[r²SCAN molecular dynamics] pristine TiN(100) after an uptake of 8.4 O atoms nm⁻², recoil ejection of TiO4 from the surface, one trajectory at a recoil energy of 29.64 eV, collective outward-normal kick to TiO₄ including bridging ligands, 1 Ti-N and 4 O-Ti surface bonds, Ti 0.25 Å below the highest atom, 0.71 nm² cell, 0 K: normal translational energy of TiO₄ at t = 7.59 fs = 23.86 eV, normal translational energy of TiO₄ at t = 16.56 fs = 16.26 eV, normal translational energy of TiO₄ at t = 26.88 fs = 10.78 eV, normal translational energy of TiO₄ at t = 39.61 fs = 6.30 eV, normal translational energy of TiO₄ at t = 58.99 fs = 3.20 eV, normal translational energy of TiO₄ at t = 81.07 fs = 1.84 eV